PET-MAD-S 1.6 (machine-learned potential) run on triclinic Sn₄Si₂Ge₅N [#1], middle pair (remark: doubtful: the cells may differ in a second way, such as a distortion that only some of them made, so their differences needn't come from the stated change) finished: E_int of the pair (< 0 for attraction) = -1.532 eV
BLYP run on monoclinic Co₆Al₅CdSi₃ [#12], close pair (remark: doubtful: it includes the strain energy of another functional's geometry) finished: E_int of the pair (< 0 for attraction) = -0.271 eV
GAM run on triclinic Pd₈ON₁₅ [#1], far pair (remark: doubtful: it includes the strain energy of another functional's geometry) finished: E_int of the pair (< 0 for attraction) = -0.233 eV
MACE-MPA-0 (machine-learned potential) run on triclinic Cd₃Zn₁₃Au₂Se₁₂Te₆ [#1], close pair finished: E_int of the pair (< 0 for attraction) = -0.057 eV